Task: estimate the DFT-PBEsol result for the point defect Ru_V in orthorhombic divanadium pentoxide (space group Pmmn, No. 59) (substituted fraction x = 1/8).
Answer: total magnetic moment per cell 1 Bohr magnetons and highest spin magnetic moment among all atomic sites 0.366 Bohr magnetons

Q: What does DFT (r2SCAN) give for orthorhombic SrAu2SiSe4(010) surface (space group I222, No. 23) (11.6 Å thick layer)?
A: The electron affinity (EA) is 3.73 eV.

Q: What does DFT-PBEsol give for cubic ordered Mg0.25Cd0.75TaCu4 (space group P-43m, No. 215)?
A: The calculated electronic band gap is 0.00 eV.

Q: What does hybrid DFT (HSE06) give for the (11-20) surface of RuIr (space group P-6m2) (4.1 Å film)?
A: The calculated electronic band gap is 0.00 eV.